At the LAK on r2SCAN geometries level, a Zn atom (bonded to 4 O; 3.57 Å from the defect) at an O vacancy holding one H (charge -1; as H on metal; the missing O was bonded to 1 In, 1 Ga and 1 Zn; nearest metals In at 1.5 Å, Ga at 1.6 Å, Ga at 2.6 Å, Ga at 3.5 Å and Ga at 3.6 Å) in amorphous InGaZnO4 (remark: such values missed their lab check; a learned potential made the glass; the structure isn't a minimum in HSE06; metals trap two of the electrons, and in HSE06 such forms are almost never as stable as charge +1) shows a nuclear quadrupole coupling constant C_Q of ⁶⁷Zn of 22.5 MHz.

According to r2SCAN with semicore states, a Zn atom (bonded to 5 O at 1.96 to 2.32 Å) in amorphous In-Zn oxide (In:Zn = 1:3) (defect-free, quenched sample 4) (remark: such values missed their lab check; a learned potential made the glass) has a nuclear quadrupole coupling constant C_Q of ⁶⁷Zn of -23.0 MHz.

At the HSE06 on r2SCAN geometries level, a Zn atom (bonded to 4 O; to 5 O without the defect; 3.64 Å from the defect) at an O vacancy holding two H (charge 0; as two H on metals; the missing O was bonded to 2 In and 1 Ga; nearest metals Ga at 1.8 Å, In at 2.1 Å, Zn at 3.0 Å, In at 3.2 Å and Zn at 3.4 Å) in amorphous InGaZnO_x (In/Ga/Zn molar ratio 5/1/6) (remark: such values missed their lab check; a learned potential made the glass; includes a lasting rearrangement of the glass) shows a nuclear quadrupole coupling constant C_Q of ⁶⁷Zn of 19.1 MHz.

At the r2SCAN with semicore states level, a Zn atom (bonded to 4 O at 1.91 to 2.06 Å) in amorphous Ga-Zn oxide (Ga:Zn = 1:2) (defect-free, quenched sample 1) (remark: such values missed their lab check; a learned potential made the glass) shows a nuclear quadrupole coupling constant C_Q of ⁶⁷Zn of 23.9 MHz.

According to DFT (r2SCAN), a Zn atom (bonded to 4 O; 4.00 Å from the defect) at an O vacancy (charge +2; the missing O was bonded to 3 In and 1 Zn; nearest metals In at 2.3 Å, Zn at 2.5 Å, In at 2.7 Å, In at 3.2 Å and In at 3.3 Å) in non-crystalline In-Zn oxide of metal composition In:Zn = 1:2 (remark: such values missed their lab check; a learned potential made the glass; the sign means little, as η is near 1) has a nuclear quadrupole coupling constant C_Q of ⁶⁷Zn of 17.7 MHz and a quadrupole asymmetry parameter η of 0.94.

At the LAK on r2SCAN geometries level, a Zn atom (bonded to 4 O; 3.11 Å from the defect) at interstitial H (charge -1; as a hydroxyl; nearest metals Ga at 2.5 Å, In at 2.7 Å, Ga at 2.8 Å, In at 3.0 Å and Zn at 3.1 Å) in amorphous InGaZnO_x (In/Ga/Zn molar ratio 1/1/2) (remark: such values missed their lab check; a learned potential made the glass; the structure isn't a minimum in HSE06; metals trap two of the electrons, and in HSE06 such forms are almost never as stable as charge +1; includes a lasting rearrangement of the glass) shows a nuclear quadrupole coupling constant C_Q of ⁶⁷Zn of -13.8 MHz.

At the LAK on r2SCAN geometries level, a Zn atom (bonded to 4 O; 2.35 Å from the defect) at interstitial H (charge +1; as a hydroxyl; nearest metals Zn at 2.3 Å, Zn at 2.6 Å, Zn at 2.7 Å, In at 2.8 Å and In at 2.8 Å) in amorphous InGaZnO_x (In/Ga/Zn molar ratio 4/2/3) (remark: such values missed their lab check; a learned potential made the glass) shows a nuclear quadrupole coupling constant C_Q of ⁶⁷Zn of -13.7 MHz.

At the LAK on r2SCAN geometries level, a Zn atom (bonded to 4 O and 1 H; to 5 O without the defect; 2.19 Å from the defect) at an O vacancy holding one H (charge +1; as H on metal; the missing O was bonded to 2 In, 1 Ga and 1 Zn; nearest metals Ga at 2.0 Å, Zn at 2.2 Å, In at 2.4 Å, In at 2.6 Å and In at 2.8 Å) in amorphous InGaZnO_x (In/Ga/Zn molar ratio 4/1/1) (remark: such values missed their lab check; a learned potential made the glass; the sign means little, as η is near 1) shows a nuclear quadrupole coupling constant C_Q of ⁶⁷Zn of 21.2 MHz.

At the DFT (r2SCAN) level, a Zn atom (bonded to 4 O; 2.54 Å from the defect) at an O vacancy (charge +2; the missing O was bonded to 4 Zn; nearest metals Zn at 2.2 Å, Zn at 2.3 Å, Zn at 2.5 Å, Zn at 2.6 Å and Zn at 2.7 Å) in amorphous InGaZnO_x (In/Ga/Zn molar ratio 1/3/6) (remark: such values missed their lab check; a learned potential made the glass) shows a nuclear quadrupole coupling constant C_Q of ⁶⁷Zn of 31.8 MHz and a quadrupole asymmetry parameter η of 0.07.

According to LAK on r2SCAN geometries, a Zn atom (bonded to 4 O and 1 H; to 4 O without the defect; 1.68 Å from the defect) at interstitial H (charge -1; as H on metal; nearest metals Ga at 1.7 Å, Zn at 1.7 Å, In at 3.0 Å, Ga at 3.0 Å and In at 3.2 Å) in amorphous InGaZnO_x (In/Ga/Zn molar ratio 2/2/1) (remark: such values missed their lab check; a learned potential made the glass; usually not the lowest form at this charge; includes a lasting rearrangement of the glass; the sign means little, as η is near 1) has a nuclear quadrupole coupling constant C_Q of ⁶⁷Zn of -16.3 MHz.

At the LAK on r2SCAN geometries level, a Zn atom (bonded to 4 O; 3.73 Å from the defect) (the lower in coupling of 2 such) at an O vacancy holding one H (charge +1; as H on metal; the missing O was bonded to 4 Zn; nearest metals Zn at 2.0 Å, Zn at 2.0 Å, Zn at 2.0 Å, Zn at 3.0 Å and Zn at 3.4 Å) in amorphous InGaZnO_x (In/Ga/Zn molar ratio 1/1/4) (remark: such values missed their lab check; a learned potential made the glass) shows a nuclear quadrupole coupling constant C_Q of ⁶⁷Zn of -32.1 MHz.

According to LAK on r2SCAN geometries, a Zn atom (bonded to 4 O; 3.64 Å from the defect) at an O vacancy (charge +2; the missing O was bonded to 1 In, 1 Ga and 1 Zn; nearest metals Zn at 2.1 Å, Ga at 2.7 Å, In at 2.9 Å, Zn at 3.4 Å and Ga at 3.5 Å) in amorphous In-Ga-Zn oxide (In:Ga:Zn = 1:2:1) (remark: such values missed their lab check; a learned potential made the glass; includes a lasting rearrangement of the glass) has a nuclear quadrupole coupling constant C_Q of ⁶⁷Zn of 20.0 MHz.

At the HSE06 on r2SCAN geometries level, a Zn atom (bonded to 4 O at 1.94 to 2.03 Å) in amorphous InGaZnO_x (In/Ga/Zn molar ratio 5/1/3) (non-defective cell, melt-quench realization 3) (remark: such values missed their lab check; a learned potential made the glass) shows a nuclear quadrupole coupling constant C_Q of ⁶⁷Zn of 21.4 MHz.

According to HSE06 on r2SCAN geometries, a Zn atom (bonded to 4 O at 1.94 to 2.06 Å) in amorphous InGaZnO_x (In/Ga/Zn molar ratio 2/1/2) (non-defective cell, melt-quench realization 3) (remark: such values missed their lab check; a learned potential made the glass) has a nuclear quadrupole coupling constant C_Q of ⁶⁷Zn of 21.0 MHz.

According to LAK on r2SCAN geometries, a Zn atom (bonded to 3 O; to 4 O without the defect; 1.96 Å from the defect) at an O vacancy (charge 0; the missing O was bonded to 4 Zn; nearest metals Zn at 1.5 Å, Zn at 1.7 Å, Zn at 2.0 Å, Zn at 2.1 Å and Zn at 2.8 Å) in non-crystalline Ga-Zn oxide of metal composition Ga:Zn = 1:5 (remark: such values missed their lab check; a learned potential made the glass) has a nuclear quadrupole coupling constant C_Q of ⁶⁷Zn of 24.1 MHz.

At the HSE06 on r2SCAN geometries level, a Zn atom (bonded to 4 O at 1.97 to 2.06 Å) in amorphous InGaZnO_x (In/Ga/Zn molar ratio 3/1/2) (non-defective cell, melt-quench realization 5) (remark: such values missed their lab check; a learned potential made the glass; the sign means little, as η is near 1) shows a nuclear quadrupole coupling constant C_Q of ⁶⁷Zn of 15.6 MHz.

At the r2SCAN with semicore states level, a Zn atom (bonded to 4 O at 1.91 to 2.13 Å) in amorphous InGaZnO_x (In/Ga/Zn molar ratio 2/1/1) (non-defective cell, melt-quench realization 5) (remark: such values missed their lab check; a learned potential made the glass) shows a nuclear quadrupole coupling constant C_Q of ⁶⁷Zn of 28.1 MHz.

According to DFT (r2SCAN), a Zn atom (bonded to 4 O; 3.94 Å from the defect) at interstitial H (charge -1; as a hydroxyl; nearest metals Zn at 2.3 Å, In at 2.5 Å, Ga at 2.6 Å, In at 2.8 Å and In at 3.4 Å) in amorphous InGaZnO_x (In/Ga/Zn molar ratio 3/2/1) (remark: such values missed their lab check; a learned potential made the glass; it may ionize in a larger cell; metals trap two of the electrons, and in HSE06 such forms are almost never as stable as charge +1; the sign means little, as η is near 1) has a nuclear quadrupole coupling constant C_Q of ⁶⁷Zn of 34.4 MHz and a quadrupole asymmetry parameter η of 0.99.

According to DFT (r2SCAN), a Zn atom (bonded to 4 O; 3.06 Å from the defect) at an O vacancy holding two H (charge +2; as one H on metal and a hydroxyl; the missing O was bonded to 1 In and 3 Zn; nearest metals Zn at 1.9 Å, Zn at 2.2 Å, In at 2.3 Å, Zn at 2.8 Å and Zn at 3.1 Å) in amorphous In-Zn oxide (In:Zn = 1:5) (remark: such values missed their lab check; a learned potential made the glass) has a nuclear quadrupole coupling constant C_Q of ⁶⁷Zn of 18.7 MHz and a quadrupole asymmetry parameter η of 0.30.

According to LAK on r2SCAN geometries, a Zn atom (bonded to 4 O; 3.55 Å from the defect) at an O vacancy holding two H (charge +2; as one H on metal and a hydroxyl; the missing O was bonded to 3 In and 1 Zn; nearest metals Zn at 1.9 Å, In at 2.2 Å, In at 2.2 Å, In at 2.7 Å and Zn at 3.3 Å) in non-crystalline In-Zn oxide of metal composition In:Zn = 1:1 (remark: such values missed their lab check; a learned potential made the glass; the structure isn't a minimum in HSE06) has a nuclear quadrupole coupling constant C_Q of ⁶⁷Zn of 28.5 MHz.